Calculated properties

Calculations on Ti2InN MAX phase with optB86b-vdW yield a near-Fermi-level density of states (DOS, window half-width ≈ 0.2 eV) of 0.575 states/eV per atom.
With rev-vdW-DF2, we obtain for YHfCu4 in No. 123 a near-Fermi-level density of states (DOS, window half-width ≈ 0.2 eV) of 0.460 states/eV per atom.
With BEEF-vdW, we obtain for InGa3N3As in No. 8 a near-Fermi-level density of states (DOS, window half-width ≈ 0.2 eV) of 0.070 states/eV per atom.
Calculations on YTi2Fe3 in No. 123 with r²SCAN yield a near-Fermi-level density of states (DOS, window half-width ≈ 0.2 eV) of 0.443 states/eV per atom.